Ti at Hf's lattice site in an m-HfO2(010) stack between TiN(001) electrodes, excess O 3.7 nm⁻², in m-HfO2, 10.6 Å from the outermost atomic plane of the electrode at interface 2, coordinated by 7 O, 9.4×10¹³ cm⁻² by DFT-HSE06 (remark: one site in one model; another charge is nearly as low) → charge state q(EF = EF,electrode) -1 e, Bader charge transfer from defect to electrode, in electrons gained by the electrode -0.45, shortest interatomic distance from the Ti atom to a bonded neighbor, O 2.01 Å, Bader charge of the Ti atom 2.10 e
O vacancy in a stack of monoclinic HfO2(001) sandwiched between TaC(001) electrodes, in m-HfO2, 4.6 Å from the outermost atomic plane of the electrode at interface 1, coordinated by 3 Hf, 7.5×10¹³ cm⁻² by LAK (remark: one site in one model) → charge state q(EF = EF,electrode) 0.00 e, Bader charge transfer from defect to electrode, in electrons gained by the electrode 0.10
N_O in the W(110)/a-SiO2/W(110) stack with 1.8 excess O per nm², N = 8.8×10¹³ cm⁻², a-SiO2 site coordinated to 2 Si, 9.2 Å from the electrode's outermost plane at interface 1 by DFT-r2SCAN (remark: one site in one model) → charge state q(EF = EF,electrode) -1 e, Bader charge transfer from defect to electrode, in electrons gained by the electrode -0.38, Bader charge of the N atom -2.32 e, shortest interatomic distance from the N atom to a bonded neighbor, Si 1.62 Å
Ti on Zr's site in a stack of monoclinic ZrO2(010) between TiN(001) electrodes with 5.5 more O per nm², 10.7 Å from the electrode's outer plane at interface 1, in the monoclinic ZrO2, at a site bonded to 7 O, 9.2×10¹³ per cm² by DFT-r2SCAN (remark: one site in one model) → charge state q(EF = EF,electrode) 0.00 e, Bader charge transfer from defect to electrode, in electrons gained by the electrode -0.01, Bader charge of the Ti atom 2.35 e, shortest interatomic distance from the Ti atom to a bonded neighbor, O 1.86 Å
interstitial O in a stack of monoclinic HfO2(010) between Mo(110) electrodes with 5.6 more O per nm², in monoclinic HfO2, 6.4 Å from the outermost electrode plane at interface 1, 9.4×10¹³ cm⁻² by DFT-r2SCAN (remark: one site in one model; the defect moves or rebonds away from this site) → charge state q(EF = EF,electrode) -2 e, Bader charge transfer from defect to electrode, in electrons gained by the electrode -0.78, Bader charge of the O atom -1.33 e, shortest interatomic distance from the O atom to a bonded neighbor, Hf 2.06 Å
N on O's site in a stack of monoclinic HfO2(010) between W(110) electrodes with 5.6 more O per nm², 9.0 Å from the electrode's outer plane at interface 1, in the monoclinic HfO2, at a site bonded to 3 Hf, 9.4×10¹³ per cm² by DFT-r2SCAN (remark: one site in one model; the defect moves or rebonds away from this site) → charge state q(EF = EF,electrode) -1 e, Bader charge transfer from defect to electrode, in electrons gained by the electrode -0.39, Bader charge of the N atom -1.67 e, shortest interatomic distance from the N atom to a bonded neighbor, Hf 2 Å
interstitial O in a stack of orthorhombic Hf0.5Zr0.5O2 between TiN(111) electrodes, 6.7 Å from the electrode's outer plane at interface 1, in the orthorhombic Hf0.5Zr0.5O2, 6.3×10¹³ per cm² by DFT-HSE06 (remark: one site in one model; the defect moves or rebonds away from this site; run without spin) → charge state q(EF = EF,electrode) 0.00 e, Bader charge transfer from defect to electrode, in electrons gained by the electrode -0.02, shortest interatomic distance from the O atom to a bonded neighbor, Zr 2.04 Å, Bader charge of the O atom -1.37 e
La_Si in the Ru(0001)/a-SiO2/Ru(0001) stack with 1.1 excess O per nm², N = 10.5×10¹³ cm⁻², a-SiO2 site coordinated to 4 O, 4.5 Å from the electrode's outermost plane at interface 1 by DFT-HSE06 (remark: one site in one model; the defect moves or rebonds away from this site; includes another atom's leaving its site; run without spin) → charge state q(EF = EF,electrode) -1 e, Bader charge transfer from defect to electrode, in electrons gained by the electrode -0.61, shortest interatomic distance from the La atom to a bonded neighbor, O 2.16 Å, Bader charge of the La atom 2.24 e
an O vacancy in a stack of amorphous Al2O3 between TiN(001) electrodes with 5.2 more O per nm², 9.3 Å from the electrode's outer plane at interface 2, in the amorphous Al2O3, at a site bonded to 4 Al, 8.6×10¹³ per cm² by DFT-r2SCAN (remark: one site in one model) → charge state q(EF = EF,electrode) 2 e, Bader charge transfer from defect to electrode, in electrons gained by the electrode 0.70, shortest Al···Al distance across the vacancy site 3.20 Å
Cl on O's site in a stack of monoclinic HfO2(001) between Ti3AlC(001) electrodes, 8.8 Å from the electrode's outer plane at interface 1, in the monoclinic HfO2, at a site bonded to 3 Hf, 7.5×10¹³ per cm² by DFT-HSE06 (remark: one site in one model; run without spin) → charge state q(EF = EF,electrode) 1 e, Bader charge transfer from defect to electrode, in electrons gained by the electrode 0.14, shortest interatomic distance from the Cl atom to a bonded neighbor, Hf 2.42 Å, Bader charge of the Cl atom -0.70 e
O vacancy in a stack of monoclinic HfO2(001) sandwiched between TaN(001) electrodes, in m-HfO2, 6.2 Å from the outermost atomic plane of the electrode at interface 2, coordinated by 3 Hf, 7.5×10¹³ cm⁻² by DFT-r2SCAN (remark: one site in one model) → charge state q(EF = EF,electrode) 0.00 e, shortest Hf···Hf distance across the vacancy site 3.27 Å
N on O's site in a stack of amorphous SiO2 between Mo(110) electrodes with 1.8 more O per nm², 4.7 Å from the electrode's outer plane at interface 1, in the amorphous SiO2, at a site bonded to 2 Si, 8.9×10¹³ per cm² by DFT-r2SCAN (remark: one site in one model) → charge state q(EF = EF,electrode) -1 e, Bader charge transfer from defect to electrode, in electrons gained by the electrode -0.37, Bader charge of the N atom -2.33 e, shortest interatomic distance from the N atom to a bonded neighbor, Si 1.6 Å